Q: What does r2SCAN + Boltzmann transport with a constant mean free path give for B2 LuPd (at the r2SCAN equilibrium geometry) (remark: this method missed its lab check)?
A: The ordinary R_H at 295 K (low-field limit, negative if electron-like) is -0.739 ×10⁻¹⁰ m³/C.

Task: estimate the r2SCAN + Boltzmann transport with a constant mean free path result for tetragonal Hf₂Pd₂In (P4/mbm, tetragonal) (at the r2SCAN equilibrium geometry) (remark: this method missed its lab check; so anisotropic that a polycrystal's value can lie far from the mean).
Answer: ordinary Hall effect (OHE) coefficient in a weak a-axis magnetic field at 295 K (negative for electrons) 0.359 ×10⁻¹⁰ m³/C, low-field ordinary Hall coefficient R_H at 295 K for B ∥ c 5.45 ×10⁻¹⁰ m³/C and orientation-averaged normal Hall coefficient at 295 K (low field, negative for n-type conduction) 2.06 ×10⁻¹⁰ m³/C

Q: What does PBEsol + Boltzmann transport with a constant relaxation time give for tetragonal LaCu₂Ge₂ (I4/mmm, tetragonal) (at the r2SCAN equilibrium geometry) (remark: the same calculation in r2SCAN missed its lab check on Hall coefficients for a constant mean free path)?
A: The ordinary Hall effect (OHE) coefficient in a weak a-axis magnetic field at 295 K (negative for electrons) is 3.16 ×10⁻¹⁰ m³/C, the low-field ordinary Hall coefficient R_H at 295 K for B ∥ c is 0.604 ×10⁻¹⁰ m³/C and the orientation-averaged normal Hall coefficient at 295 K (low field, negative for n-type conduction) is 2.31 ×10⁻¹⁰ m³/C.

Q: What does LAK + Boltzmann transport with a constant mean free path give for L12 Mg₃In (Pm3̄m, cubic) (at the r2SCAN equilibrium geometry) (remark: the same calculation in r2SCAN missed its lab check; the mean Hall coefficient's sign depends on the scattering that is assumed)?
A: The ordinary R_H at 295 K (low-field limit, negative if electron-like) is 0.156 ×10⁻¹⁰ m³/C.

Q: What does r2SCAN + spin-orbit coupling + Boltzmann transport with a constant relaxation time give for orthorhombic BaPd (Cmcm, orthorhombic) (r2SCAN-relaxed structure, a < c < b) (remark: the same calculation in r2SCAN missed its lab check on Hall coefficients for a constant mean free path; the mean Hall coefficient's sign depends on the scattering that is assumed; so anisotropic that a polycrystal's value can lie far from the mean)?
A: The ordinary Hall effect (OHE) coefficient in a weak a-axis magnetic field at 295 K (negative for electrons) is 12.9 ×10⁻¹⁰ m³/C, the ordinary R_H at 295 K (H ∥ b, low-field limit, negative if electron-like) is 35.4 ×10⁻¹⁰ m³/C, the low-field ordinary Hall coefficient R_H at 295 K for B ∥ c is -99.0 ×10⁻¹⁰ m³/C and the orientation-averaged normal Hall coefficient at 295 K (low field, negative for n-type conduction) is -16.9 ×10⁻¹⁰ m³/C.

Q: What does r2SCAN + Boltzmann transport with electron-phonon scattering give for L12 LuPt₃ (remark: this method missed its lab check on Hall coefficients for a constant mean free path)?
A: The ordinary R_H at 295 K (low-field limit, negative if electron-like) is 2.65 ×10⁻¹⁰ m³/C and the Hall mobility limited by electron-phonon scattering at T = 295 K is 17 cm² V⁻¹ s⁻¹.

Q: What does HSE06 + Boltzmann transport with a constant relaxation time give for alpha-MgPd₃ (I4/mmm, tetragonal) (at the r2SCAN equilibrium geometry) (remark: the same calculation in r2SCAN missed its lab check on Hall coefficients for a constant mean free path; the mean Hall coefficient's sign depends on the scattering that is assumed)?
A: The ordinary Hall effect (OHE) coefficient in a weak a-axis magnetic field at 295 K (negative for electrons) is -3.13 ×10⁻¹⁰ m³/C, the low-field ordinary Hall coefficient R_H at 295 K for B ∥ c is -3.14 ×10⁻¹⁰ m³/C and the orientation-averaged normal Hall coefficient at 295 K (low field, negative for n-type conduction) is -3.13 ×10⁻¹⁰ m³/C.

Task: estimate the HSE06 + Boltzmann transport with a constant relaxation time result for hexagonal YRh₂Si (P6₃/mmc, hexagonal) (at the r2SCAN equilibrium geometry) (remark: the same calculation in r2SCAN missed its lab check on Hall coefficients for a constant mean free path; a component's sign depends on the scattering that is assumed; so anisotropic that a polycrystal's value can lie far from the mean).
Answer: ordinary Hall effect (OHE) coefficient in a weak a-axis magnetic field at 295 K (negative for electrons) 4.59 ×10⁻¹⁰ m³/C, low-field ordinary Hall coefficient R_H at 295 K for B ∥ c 25.3 ×10⁻¹⁰ m³/C and orientation-averaged normal Hall coefficient at 295 K (low field, negative for n-type conduction) 11.5 ×10⁻¹⁰ m³/C

Q: What does LAK + Boltzmann transport with a constant relaxation time give for h-HfRuP (at the r2SCAN equilibrium geometry) (remark: the same calculation in r2SCAN missed its lab check on Hall coefficients for a constant mean free path; a component's sign depends on the scattering that is assumed; so anisotropic that a polycrystal's value can lie far from the mean)?
A: The ordinary Hall effect (OHE) coefficient in a weak a-axis magnetic field at 295 K (negative for electrons) is -0.406 ×10⁻¹⁰ m³/C, the low-field ordinary Hall coefficient R_H at 295 K for B ∥ c is 17.2 ×10⁻¹⁰ m³/C and the orientation-averaged normal Hall coefficient at 295 K (low field, negative for n-type conduction) is 5.47 ×10⁻¹⁰ m³/C.

Q: What does LAK + Boltzmann transport with a constant mean free path give for orthorhombic BaIrIn₂ (Cmcm, orthorhombic) (r2SCAN-relaxed structure, a < c < b) (remark: the same calculation in r2SCAN missed its lab check; a component's sign depends on the scattering that is assumed; so anisotropic that a polycrystal's value can lie far from the mean)?
A: The ordinary Hall effect (OHE) coefficient in a weak a-axis magnetic field at 295 K (negative for electrons) is 0.847 ×10⁻¹⁰ m³/C, the ordinary R_H at 295 K (H ∥ b, low-field limit, negative if electron-like) is 1.96 ×10⁻¹⁰ m³/C, the low-field ordinary Hall coefficient R_H at 295 K for B ∥ c is 4.22 ×10⁻¹⁰ m³/C and the orientation-averaged normal Hall coefficient at 295 K (low field, negative for n-type conduction) is 2.34 ×10⁻¹⁰ m³/C.

Q: What does HSE06 + Boltzmann transport with a constant mean free path give for LaNiSn (Pnma) (r2SCAN structure, axes b < c < a) (remark: the same calculation in r2SCAN missed its lab check)?
A: The ordinary Hall effect (OHE) coefficient in a weak a-axis magnetic field at 295 K (negative for electrons) is 5.71 ×10⁻¹⁰ m³/C, the ordinary R_H at 295 K (H ∥ b, low-field limit, negative if electron-like) is 4.85 ×10⁻¹⁰ m³/C, the low-field ordinary Hall coefficient R_H at 295 K for B ∥ c is 0.046 ×10⁻¹⁰ m³/C and the orientation-averaged normal Hall coefficient at 295 K (low field, negative for n-type conduction) is 3.53 ×10⁻¹⁰ m³/C.

Q: What does PBEsol + Boltzmann transport with a constant relaxation time give for B2 AuZn (Pm-3m) (r2SCAN structure) (remark: the same calculation in r2SCAN missed its lab check on Hall coefficients for a constant mean free path; the lattice has imaginary phonons at 295 K in one or more functionals)?
A: The ordinary R_H at 295 K (low-field limit, negative if electron-like) is 0.153 ×10⁻¹⁰ m³/C.

Q: What does RPBE + Boltzmann transport with electron-phonon scattering give for YAl (Pm-3m) (remark: the same calculation in r2SCAN missed its lab check on Hall coefficients for a constant mean free path; the phonons aren't converged)?
A: The ordinary R_H at 295 K (low-field limit, negative if electron-like) is -4.86 ×10⁻¹⁰ m³/C and the Hall mobility limited by electron-phonon scattering at T = 295 K is 22 cm² V⁻¹ s⁻¹.

Task: estimate the r2SCAN + spin-orbit coupling + Boltzmann transport with a constant relaxation time result for tetragonal LaNiAsO (P4/nmm, tetragonal) (at the r2SCAN equilibrium geometry) (remark: the same calculation in r2SCAN missed its lab check on Hall coefficients for a constant mean free path; the mean Hall coefficient's sign depends on the scattering that is assumed; so anisotropic that a polycrystal's value can lie far from the mean; numerically unsure, as it hardly conducts in one direction).
Answer: ordinary Hall effect (OHE) coefficient in a weak a-axis magnetic field at 295 K (negative for electrons) -3.48 ×10⁻¹⁰ m³/C, low-field ordinary Hall coefficient R_H at 295 K for B ∥ c -1.19 ×10⁻¹⁰ m³/C and orientation-averaged normal Hall coefficient at 295 K (low field, negative for n-type conduction) -2.71 ×10⁻¹⁰ m³/C

Q: What does HSE06 + Boltzmann transport with a constant relaxation time give for orthorhombic HfNiSi (Pnma, orthorhombic) (r2SCAN-relaxed structure, b < a < c) (remark: the same calculation in r2SCAN missed its lab check on Hall coefficients for a constant mean free path; its Fermi surface is small, so slight doping could change this greatly; a component's sign depends on the scattering that is assumed)?
A: The ordinary Hall effect (OHE) coefficient in a weak a-axis magnetic field at 295 K (negative for electrons) is -257 ×10⁻¹⁰ m³/C, the ordinary R_H at 295 K (H ∥ b, low-field limit, negative if electron-like) is 52.8 ×10⁻¹⁰ m³/C, the low-field ordinary Hall coefficient R_H at 295 K for B ∥ c is 103 ×10⁻¹⁰ m³/C and the orientation-averaged normal Hall coefficient at 295 K (low field, negative for n-type conduction) is -33.4 ×10⁻¹⁰ m³/C.

Task: estimate the r2SCAN + Boltzmann transport with a constant mean free path result for L12 Al₃Sc (Pm3̄m, cubic) (at the r2SCAN equilibrium geometry) (remark: this method missed its lab check; the bands' parts of the mean Hall coefficient nearly cancel, so unequal scattering could change even its sign).
Answer: ordinary R_H at 295 K (low-field limit, negative if electron-like) -0.250 ×10⁻¹⁰ m³/C

Q: What does LAK + Boltzmann transport with a constant mean free path give for tetragonal Ta₃Ge (I4̄, tetragonal) (at the r2SCAN equilibrium geometry) (remark: the same calculation in r2SCAN missed its lab check)?
A: The ordinary Hall effect (OHE) coefficient in a weak a-axis magnetic field at 295 K (negative for electrons) is 15.0 ×10⁻¹⁰ m³/C, the low-field ordinary Hall coefficient R_H at 295 K for B ∥ c is -3.68 ×10⁻¹⁰ m³/C and the orientation-averaged normal Hall coefficient at 295 K (low field, negative for n-type conduction) is 8.79 ×10⁻¹⁰ m³/C.

Task: estimate the r2SCAN + Boltzmann transport with electron-phonon scattering result for L12 Ag₃In (remark: this method missed its lab check on Hall coefficients for a constant mean free path).
Answer: ordinary R_H at 295 K (low-field limit, negative if electron-like) -0.250 ×10⁻¹⁰ m³/C and Hall mobility limited by electron-phonon scattering at T = 295 K 4.4 cm² V⁻¹ s⁻¹

Q: What does HSE06 + Boltzmann transport with a constant mean free path give for monoclinic Rb₃Cu₈Se₆ (C2/m, monoclinic) (r2SCAN-relaxed structure, b < c < a) (remark: the same calculation in r2SCAN missed its lab check; so anisotropic that a polycrystal's value can lie far from the mean; numerically unsure, as it hardly conducts in one direction)?
A: The orientation-averaged normal Hall coefficient at 295 K (low field, negative for n-type conduction) is 6.65 ×10⁻¹⁰ m³/C.

Task: estimate the HSE06 + Boltzmann transport with a constant mean free path result for orthorhombic BaPdSb₂ (Cmcm, orthorhombic) (r2SCAN-relaxed structure, a < c < b) (remark: the same calculation in r2SCAN missed its lab check; without dispersion, so weakly bound layers or chains may lie too far apart; so anisotropic that a polycrystal's value can lie far from the mean).
Answer: ordinary Hall effect (OHE) coefficient in a weak a-axis magnetic field at 295 K (negative for electrons) -6.50 ×10⁻¹⁰ m³/C, ordinary R_H at 295 K (H ∥ b, low-field limit, negative if electron-like) 3.58 ×10⁻¹⁰ m³/C, low-field ordinary Hall coefficient R_H at 295 K for B ∥ c 26.8 ×10⁻¹⁰ m³/C and orientation-averaged normal Hall coefficient at 295 K (low field, negative for n-type conduction) 7.96 ×10⁻¹⁰ m³/C

Q: What does r2SCAN + Boltzmann transport with a constant relaxation time give for C40 TaSi₂ (at the r2SCAN equilibrium geometry) (remark: this method missed its lab check on Hall coefficients for a constant mean free path; the mean Hall coefficient's sign depends on the scattering that is assumed)?
A: The ordinary Hall effect (OHE) coefficient in a weak a-axis magnetic field at 295 K (negative for electrons) is -1.79 ×10⁻¹⁰ m³/C, the low-field ordinary Hall coefficient R_H at 295 K for B ∥ c is 3.79 ×10⁻¹⁰ m³/C and the orientation-averaged normal Hall coefficient at 295 K (low field, negative for n-type conduction) is 0.069 ×10⁻¹⁰ m³/C.

Q: What does r2SCAN + Boltzmann transport with a constant relaxation time give for orthorhombic YCoC₂ (Amm2, orthorhombic) (r²SCAN geometry, a < b < c setting) (remark: this method missed its lab check on Hall coefficients for a constant mean free path; the mean Hall coefficient's sign depends on the scattering that is assumed)?
A: The ordinary Hall effect (OHE) coefficient in a weak a-axis magnetic field at 295 K (negative for electrons) is 5.31 ×10⁻¹⁰ m³/C, the ordinary R_H at 295 K (H ∥ b, low-field limit, negative if electron-like) is 2.58 ×10⁻¹⁰ m³/C, the low-field ordinary Hall coefficient R_H at 295 K for B ∥ c is -9.22 ×10⁻¹⁰ m³/C and the orientation-averaged normal Hall coefficient at 295 K (low field, negative for n-type conduction) is -0.444 ×10⁻¹⁰ m³/C.

Task: estimate the LAK + Boltzmann transport with a constant relaxation time result for orthorhombic NbPS (Immm, orthorhombic) (r²SCAN geometry, a < b < c setting) (remark: the same calculation in r2SCAN missed its lab check on Hall coefficients for a constant mean free path; so anisotropic that a polycrystal's value can lie far from the mean).
Answer: ordinary Hall effect (OHE) coefficient in a weak a-axis magnetic field at 295 K (negative for electrons) 0.634 ×10⁻¹⁰ m³/C, ordinary R_H at 295 K (H ∥ b, low-field limit, negative if electron-like) -7.30 ×10⁻¹⁰ m³/C, low-field ordinary Hall coefficient R_H at 295 K for B ∥ c -3.58 ×10⁻¹⁰ m³/C and orientation-averaged normal Hall coefficient at 295 K (low field, negative for n-type conduction) -3.41 ×10⁻¹⁰ m³/C

Q: What does r2SCAN + Boltzmann transport with a constant relaxation time give for AgInSe2 (R-3m) (r2SCAN structure) (remark: this method missed its lab check on Hall coefficients for a constant mean free path; it has a gap, or nearly one, in some functional, so may be no metal; the lattice has imaginary phonons at 295 K in one or more functionals; the mean Hall coefficient's sign depends on the scattering that is assumed)?
A: The ordinary Hall effect (OHE) coefficient in a weak a-axis magnetic field at 295 K (negative for electrons) is -120 ×10⁻¹⁰ m³/C, the low-field ordinary Hall coefficient R_H at 295 K for B ∥ c is -133 ×10⁻¹⁰ m³/C and the orientation-averaged normal Hall coefficient at 295 K (low field, negative for n-type conduction) is -124 ×10⁻¹⁰ m³/C.

Task: estimate the r2SCAN + Boltzmann transport with a constant relaxation time result for tetragonal RbAu₄In₂ (I4/mcm, tetragonal) (at the r2SCAN equilibrium geometry) (remark: this method missed its lab check on Hall coefficients for a constant mean free path; the mean Hall coefficient's sign depends on the scattering that is assumed; so anisotropic that a polycrystal's value can lie far from the mean).
Answer: ordinary Hall effect (OHE) coefficient in a weak a-axis magnetic field at 295 K (negative for electrons) -3.26 ×10⁻¹⁰ m³/C, low-field ordinary Hall coefficient R_H at 295 K for B ∥ c 8.67 ×10⁻¹⁰ m³/C and orientation-averaged normal Hall coefficient at 295 K (low field, negative for n-type conduction) 0.716 ×10⁻¹⁰ m³/C

Q: What does LAK + Boltzmann transport with a constant relaxation time give for hexagonal HfBe₂ (P6/mmm, hexagonal) (at the r2SCAN equilibrium geometry) (remark: the same calculation in r2SCAN missed its lab check on Hall coefficients for a constant mean free path; the lattice has imaginary phonons at 295 K in one or more functionals)?
A: The ordinary Hall effect (OHE) coefficient in a weak a-axis magnetic field at 295 K (negative for electrons) is 0.831 ×10⁻¹⁰ m³/C, the low-field ordinary Hall coefficient R_H at 295 K for B ∥ c is 3.22 ×10⁻¹⁰ m³/C and the orientation-averaged normal Hall coefficient at 295 K (low field, negative for n-type conduction) is 1.63 ×10⁻¹⁰ m³/C.

Task: estimate the r2SCAN + spin-orbit coupling + Boltzmann transport with a constant relaxation time result for CaSb2 (P21/m) (r2SCAN structure, axes b < a < c) (remark: the same calculation in r2SCAN missed its lab check on Hall coefficients for a constant mean free path; without dispersion, so weakly bound layers or chains may lie too far apart; a component's sign depends on the scattering that is assumed; so anisotropic that a polycrystal's value can lie far from the mean).
Answer: orientation-averaged normal Hall coefficient at 295 K (low field, negative for n-type conduction) 24.3 ×10⁻¹⁰ m³/C

Task: estimate the HSE06 + Boltzmann transport with a constant relaxation time result for NbPd2 (Immm) (r2SCAN structure, axes a < b < c) (remark: the same calculation in r2SCAN missed its lab check on Hall coefficients for a constant mean free path; the mean Hall coefficient's sign depends on the scattering that is assumed; so anisotropic that a polycrystal's value can lie far from the mean).
Answer: ordinary Hall effect (OHE) coefficient in a weak a-axis magnetic field at 295 K (negative for electrons) -0.244 ×10⁻¹⁰ m³/C, ordinary R_H at 295 K (H ∥ b, low-field limit, negative if electron-like) -1.38 ×10⁻¹⁰ m³/C, low-field ordinary Hall coefficient R_H at 295 K for B ∥ c 0.489 ×10⁻¹⁰ m³/C and orientation-averaged normal Hall coefficient at 295 K (low field, negative for n-type conduction) -0.377 ×10⁻¹⁰ m³/C

Q: What does HSE06 + Boltzmann transport with a constant mean free path give for orthorhombic NbNiGe (Pnma, orthorhombic) (r2SCAN-relaxed structure, b < a < c) (remark: the same calculation in r2SCAN missed its lab check; so anisotropic that a polycrystal's value can lie far from the mean)?
A: The ordinary Hall effect (OHE) coefficient in a weak a-axis magnetic field at 295 K (negative for electrons) is -1.86 ×10⁻¹⁰ m³/C, the ordinary R_H at 295 K (H ∥ b, low-field limit, negative if electron-like) is 3.31 ×10⁻¹⁰ m³/C, the low-field ordinary Hall coefficient R_H at 295 K for B ∥ c is -0.159 ×10⁻¹⁰ m³/C and the orientation-averaged normal Hall coefficient at 295 K (low field, negative for n-type conduction) is 0.430 ×10⁻¹⁰ m³/C.

Task: estimate the RPBE + Boltzmann transport with electron-phonon scattering result for hexagonal LaAu₂ (P6/mmm, hexagonal) (remark: the same calculation in r2SCAN missed its lab check on Hall coefficients for a constant mean free path; the lattice has imaginary phonons at 295 K in one or more functionals; the phonons aren't converged).
Answer: ordinary Hall effect (OHE) coefficient in a weak a-axis magnetic field at 295 K (negative for electrons) 0.393 ×10⁻¹⁰ m³/C, low-field ordinary Hall coefficient R_H at 295 K for B ∥ c 0.179 ×10⁻¹⁰ m³/C, orientation-averaged normal Hall coefficient at 295 K (low field, negative for n-type conduction) 0.322 ×10⁻¹⁰ m³/C and phonon-limited Hall mobility at 295 K from direction-averaged transport coefficients 0.95 cm² V⁻¹ s⁻¹

Q: What does HSE06 + Boltzmann transport with a constant relaxation time give for tetragonal SrAu₃Ge (P4/nmm, tetragonal) (at the r2SCAN equilibrium geometry) (remark: the same calculation in r2SCAN missed its lab check on Hall coefficients for a constant mean free path)?
A: The ordinary Hall effect (OHE) coefficient in a weak a-axis magnetic field at 295 K (negative for electrons) is -2.15 ×10⁻¹⁰ m³/C, the low-field ordinary Hall coefficient R_H at 295 K for B ∥ c is -2.38 ×10⁻¹⁰ m³/C and the orientation-averaged normal Hall coefficient at 295 K (low field, negative for n-type conduction) is -2.23 ×10⁻¹⁰ m³/C.

Q: What does r2SCAN + spin-orbit coupling + Boltzmann transport with a constant mean free path give for monoclinic PtIn (C2/m, monoclinic) (r2SCAN-relaxed structure, b < c < a) (remark: the same calculation in r2SCAN missed its lab check; so anisotropic that a polycrystal's value can lie far from the mean)?
A: The orientation-averaged normal Hall coefficient at 295 K (low field, negative for n-type conduction) is 0.258 ×10⁻¹⁰ m³/C.